compound & symmetry & method & result \\
\hline
Hf$_{4}$InGeC$_{2}$ & P$\bar{6}$m2 & r²SCAN & mean Bader basin volume V$_{Bader}$ of Hf 13.7 Å3; mean Bader basin volume V$_{Bader}$ of In 27.5 Å3; mean Bader basin volume V$_{Bader}$ of Ge 23.4 Å3; mean Bader basin volume V$_{Bader}$ of C 14.1 Å3 \\
CsRbCdSn & P2$_{1}$/m & r²SCAN & mean Bader basin volume V$_{Bader}$ of Cs 45.1 Å3; mean Bader basin volume V$_{Bader}$ of Rb 34.6 Å3; mean Bader basin volume V$_{Bader}$ of Cd 40.1 Å3; mean Bader basin volume V$_{Bader}$ of Sn 57.5 Å3 \\
Hf3Ti2In & Cmmm & r²SCAN & mean Bader basin volume V$_{Bader}$ of Hf 21.7 Å3; mean Bader basin volume V$_{Bader}$ of Ti 15.7 Å3; mean Bader basin volume V$_{Bader}$ of In 27.4 Å3 \\
ScV6Ga6 & Immm & r²SCAN & mean Bader basin volume V$_{Bader}$ of Sc 11.7 Å3; mean Bader basin volume V$_{Bader}$ of V 12.5 Å3; mean Bader basin volume V$_{Bader}$ of Ga 19.8 Å3 \\
Ca$_{2}$NiCu$_{3}$Sb$_{4}$ & P$\bar{4}$m2 & r²SCAN & mean Bader basin volume V$_{Bader}$ of Ca 15.0 Å3; mean Bader basin volume V$_{Bader}$ of Ni 16.6 Å3; mean Bader basin volume V$_{Bader}$ of Cu 16.6 Å3; mean Bader basin volume V$_{Bader}$ of Sb 28.6 Å3 \\
Pt3SnBi2 & Cmcm & r²SCAN & mean Bader basin volume V$_{Bader}$ of Pt 22.4 Å3; mean Bader basin volume V$_{Bader}$ of Sn 18.9 Å3; mean Bader basin volume V$_{Bader}$ of Bi 23.4 Å3 \\
Ba4Sr4Ca5 & I4/m & r²SCAN & mean Bader basin volume V$_{Bader}$ of Ba 50.3 Å3; mean Bader basin volume V$_{Bader}$ of Sr 50.4 Å3; mean Bader basin volume V$_{Bader}$ of Ca 57.4 Å3 \\
ScRhGe & Pnma & r²SCAN & mean Bader basin volume V$_{Bader}$ of Sc 11.0 Å3; mean Bader basin volume V$_{Bader}$ of Rh 20.8 Å3; mean Bader basin volume V$_{Bader}$ of Ge 18.2 Å3 \\
CsBiCuF$_{6}$ & P1 & r²SCAN+U & mean Bader basin volume V$_{Bader}$ of Cs 36.8 Å3; mean Bader basin volume V$_{Bader}$ of Bi 19.8 Å3; mean Bader basin volume V$_{Bader}$ of Cu 9.6 Å3; mean Bader basin volume V$_{Bader}$ of F 16.2 Å3 \\
CaPt$_{2}$GaGe & P4/nmm & r²SCAN & mean Bader basin volume V$_{Bader}$ of Ca 13.6 Å3; mean Bader basin volume V$_{Bader}$ of Pt 24.7 Å3; mean Bader basin volume V$_{Bader}$ of Ga 14.8 Å3; mean Bader basin volume V$_{Bader}$ of Ge 15.7 Å3 \\
Mg$_{2}$Au$_{3}$Zn$_{2}$ & Cmmm & r²SCAN & mean Bader basin volume V$_{Bader}$ of Mg 5.6 Å3; mean Bader basin volume V$_{Bader}$ of Au 26.4 Å3; mean Bader basin volume V$_{Bader}$ of Zn 14.9 Å3 \\
Ba$_{2}$MgGa$_{3}$Sn$_{4}$ & P$\bar{4}$m2 & r²SCAN & mean Bader basin volume V$_{Bader}$ of Ba 29.1 Å3; mean Bader basin volume V$_{Bader}$ of Mg 8.8 Å3; mean Bader basin volume V$_{Bader}$ of Ga 23.3 Å3; mean Bader basin volume V$_{Bader}$ of Sn 35.4 Å3 \\
Sc$_{4}$Ru$_{2}$PdCu & R$\bar{3}$m & r²SCAN & mean Bader basin volume V$_{Bader}$ of Sc 10.5 Å3; mean Bader basin volume V$_{Bader}$ of Ru 25.2 Å3; mean Bader basin volume V$_{Bader}$ of Pd 22.6 Å3; mean Bader basin volume V$_{Bader}$ of Cu 18.6 Å3 \\
Sc$_{2}$MgZr$_{5}$ & Amm2 & r²SCAN & mean Bader basin volume V$_{Bader}$ of Sc 14.5 Å3; mean Bader basin volume V$_{Bader}$ of Mg 8.1 Å3; mean Bader basin volume V$_{Bader}$ of Zr 30.1 Å3 \\
Ti$_{4}$AlPN$_{2}$ & P$\bar{6}$m2 & r²SCAN & mean Bader basin volume V$_{Bader}$ of Ti 9.4 Å3; mean Bader basin volume V$_{Bader}$ of Al 21.9 Å3; mean Bader basin volume V$_{Bader}$ of P 18.2 Å3; mean Bader basin volume V$_{Bader}$ of N 11.7 Å3 \\
TlPTeO5 & P-1 & r²SCAN & mean Bader basin volume V$_{Bader}$ of Tl 31.4 Å3; mean Bader basin volume V$_{Bader}$ of P 2.9 Å3; mean Bader basin volume V$_{Bader}$ of Te 19.3 Å3; mean Bader basin volume V$_{Bader}$ of O 15.6 Å3 \\
LiRaZr$_{2}$F$_{11}$ & I4/m & r²SCAN & mean Bader basin volume V$_{Bader}$ of Li 3.3 Å3; mean Bader basin volume V$_{Bader}$ of Ra 27.0 Å3; mean Bader basin volume V$_{Bader}$ of Zr 9.2 Å3; mean Bader basin volume V$_{Bader}$ of F 13.3 Å3 \\
Ta4Ir2N & Fd-3m & r²SCAN & mean Bader basin volume V$_{Bader}$ of Ta 13.2 Å3; mean Bader basin volume V$_{Bader}$ of Ir 20.9 Å3; mean Bader basin volume V$_{Bader}$ of N 10.4 Å3 \\
Pt2CuZn & Fm-3m & r²SCAN & mean Bader basin volume V$_{Bader}$ of Pt 17.6 Å3; mean Bader basin volume V$_{Bader}$ of Cu 10.0 Å3; mean Bader basin volume V$_{Bader}$ of Zn 9.7 Å3 \\
La$_{2}$Au$_{3}$Al$_{4}$Ge & P$\bar{4}$m2 & r²SCAN & mean Bader basin volume V$_{Bader}$ of La 22.4 Å3; mean Bader basin volume V$_{Bader}$ of Au 33.2 Å3; mean Bader basin volume V$_{Bader}$ of Al 9.2 Å3; mean Bader basin volume V$_{Bader}$ of Ge 25.6 Å3 \\
ZnVO(PO4) & C2/c & r²SCAN+U & mean Bader basin volume V$_{Bader}$ of Zn 10.8 Å3; mean Bader basin volume V$_{Bader}$ of V 8.0 Å3; mean Bader basin volume V$_{Bader}$ of P 2.9 Å3; mean Bader basin volume V$_{Bader}$ of O 14.0 Å3 \\
NbPt$_{5}$Zn$_{4}$ & P4/mmm & r²SCAN & mean Bader basin volume V$_{Bader}$ of Nb 12.9 Å3; mean Bader basin volume V$_{Bader}$ of Pt 18.4 Å3; mean Bader basin volume V$_{Bader}$ of Zn 10.2 Å3 \\
Ba$_{2}$Pd$_{6}$AlB & R$\bar{3}$m & r²SCAN & mean Bader basin volume V$_{Bader}$ of Ba 24.3 Å3; mean Bader basin volume V$_{Bader}$ of Pd 21.6 Å3; mean Bader basin volume V$_{Bader}$ of Al 10.2 Å3; mean Bader basin volume V$_{Bader}$ of B 7.6 Å3 \\
Eu$_{3}$In$_{2}$O$_{7}$ & Cmc2$_{1}$ & r²SCAN & mean Bader basin volume V$_{Bader}$ of Eu 16.4 Å3; mean Bader basin volume V$_{Bader}$ of In 11.4 Å3; mean Bader basin volume V$_{Bader}$ of O 14.2 Å3 \\
Ra3Ga3NbSi2O14 & P321 & r²SCAN & mean Bader basin volume V$_{Bader}$ of Ra 27.5 Å3; mean Bader basin volume V$_{Bader}$ of Ga 8.6 Å3; mean Bader basin volume V$_{Bader}$ of Nb 8.9 Å3; mean Bader basin volume V$_{Bader}$ of Si 2.9 Å3; mean Bader basin volume V$_{Bader}$ of O 15.6 Å3 \\
KYSnSe4 & P21 & r²SCAN+rVV10 & mean Bader basin volume V$_{Bader}$ of K 22.4 Å3; mean Bader basin volume V$_{Bader}$ of Y 15.8 Å3; mean Bader basin volume V$_{Bader}$ of Sn 19.4 Å3; mean Bader basin volume V$_{Bader}$ of Se 37.5 Å3 \\
MnF$_{3}$ (manganese trifluoride) & P4/m & r²SCAN+U & mean Bader basin volume V$_{Bader}$ of Mn 7.5 Å3; mean Bader basin volume V$_{Bader}$ of F 15.0 Å3 \\
orthorhombic neodymium cobaltate & - & r²SCAN+U & mean Bader basin volume V$_{Bader}$ of Nd 15.0 Å3; mean Bader basin volume V$_{Bader}$ of Co 7.0 Å3; mean Bader basin volume V$_{Bader}$ of O 10.6 Å3 \\
Ba2MgGa3Al4 & P-4m2 & r²SCAN & mean Bader basin volume V$_{Bader}$ of Ba 26.8 Å3; mean Bader basin volume V$_{Bader}$ of Mg 8.2 Å3; mean Bader basin volume V$_{Bader}$ of Ga 29.3 Å3; mean Bader basin volume V$_{Bader}$ of Al 21.3 Å3 \\
MgTiZn$_{6}$ & P4/mmm & r²SCAN & mean Bader basin volume V$_{Bader}$ of Mg 5.7 Å3; mean Bader basin volume V$_{Bader}$ of Ti 11.3 Å3; mean Bader basin volume V$_{Bader}$ of Zn 17.3 Å3 \\
LiGa(SeO$_{3}$)$_{2}$ & I$\bar{4}$2d & r²SCAN & mean Bader basin volume V$_{Bader}$ of Li 3.1 Å3; mean Bader basin volume V$_{Bader}$ of Ga 6.9 Å3; mean Bader basin volume V$_{Bader}$ of Se 17.0 Å3; mean Bader basin volume V$_{Bader}$ of O 15.0 Å3 \\
Sr$_{5}$Pt$_{19}$ & R$\bar{3}$m & r²SCAN & mean Bader basin volume V$_{Bader}$ of Sr 16.8 Å3; mean Bader basin volume V$_{Bader}$ of Pt 19.6 Å3 \\